First-principles data

HSE06 hybrid DFT gives interstitial Mo in GaN (charge +3, spin 3/2, about Cs symmetry, nucleus: Mo with 6 N at 2.04 to 2.45 Å and 5 Ga at 2.44 to 2.69 Å, part of the defect and with the most spin) (remark: transition-metal guests' couplings missed their lab check; the orbital term is left out, and may be large) an isotropic ⁹⁵Mo hyperfine coupling a of 72.1 MHz and an axial ⁹⁵Mo hyperfine coupling b (A∥ = a + 2b) of -0.91 MHz.